Crystal	System	Method	HOMO eigenvalue [eV]	E(LUMO) (may correspond to a diffuse state) [eV]	Continuum solvation energy [kJ/mol]	Electric dipole moment (μ) [D]
[Mg(C3H2O4)(H2O)4](aq)	octahedral, singlet, ligand bound by 2 carboxyl O; ligand, in any protonation state: malonate	ωB97M-V/SMD//B3LYP-D4 with no outer waters	-9.676	0.499	-322.6	24.64
[MoOF3(HF)(H2O)](aq)	distorted octahedral, doublet	ωB97M-V/SMD//B3LYP-D4 with no outer waters	-9.371	-0.201	-115.2	10.29